Simulation summary

free-standing Hf0.5Zr0.5O2 slab (parent phase: monoclinic P21/c, orientation: (100), cation layers: 6), alternately stacked Hf and Zr planes, 1 × (3 O removed, 2 N put in their place) per side per 27 Å² cell | r2SCAN+rVV10 (remark: not checked against measurements) | mean bond length of N bound to 4 cations (at the surface) 2.11 Å | mean Bader charge of N bound to 4 cations (at the surface) -1.66 e | mean bond length of O bound to 2 cations (at the surface) 2.02 Å | mean Bader charge of O bound to 2 cations (at the surface) -1.29 e | mean bond length of O bound to 4 cations (at the surface) 2.22 Å | mean Bader charge of O bound to 4 cations (at the surface) -1.39 e
a free-standing (0001) film of 10 cation layers cut from wurtzite (P63mc) AlN, 2×2 cell, with 3 × (OH⁻ added on the positive face and H⁺ added on the negative face) per 33 Å² cell | r2SCAN+rVV10 (remark: not checked against measurements) | mean bond length of N bound to 4 cations (at the polarization's positive face) 1.91 Å | mean Bader charge of N bound to 4 cations (at the polarization's positive face) -2.37 e | mean bond length of NH bound to 3 cations (at the polarization's positive face) 2.01 Å | mean Bader charge of NH bound to 3 cations (at the polarization's positive face) -1.57 e | mean bond length of NH2 bound to 2 cations (at the polarization's positive face) 2.02 Å | mean Bader charge of NH2 bound to 2 cations (at the polarization's positive face) -0.82 e
freestanding GaN thin film with (110) surfaces and 7 cation layers derived from the Fm-3m rocksalt structure, uncovered surfaces | r2SCAN+rVV10 (remark: not checked against measurements; it may have no barrier to the lower form; only metastable) | mean bond length of N bound to 4 cations (at the surface) 2.05 Å | mean Bader charge of N bound to 4 cations (at the surface) -1.45 e
a free-standing (001) film of 6 cation layers cut from tetragonal (P42/nmc) ZrO2, indexed on a 3.6 × 3.6 × 5.2 Å cell, with 2 × (O replaced by NH) on each face per 26 Å² cell | r2SCAN+rVV10 (remark: not checked against measurements) | mean bond length of N bound to 4 cations (at the surface) 2.19 Å | mean Bader charge of N bound to 4 cations (at the surface) -1.64 e | mean bond length of NH2 bound to 2 cations (at the surface) 2.35 Å | mean Bader charge of NH2 bound to 2 cations (at the surface) -0.68 e | mean bond length of O bound to 2 cations (at the surface) 2.03 Å | mean Bader charge of O bound to 2 cations (at the surface) -1.30 e